First-principles data

reaction Al(N(CH3)2)(C2H5)* → Al(N(CH3)2)* + C2H5* on Al-terminated D023-ZrAl3(110)
functional: RPBE//rev-vdW-DF2
remark: this method puts whole depositions too far uphill
reaction energy with each species adsorbed separately: 0.52 eV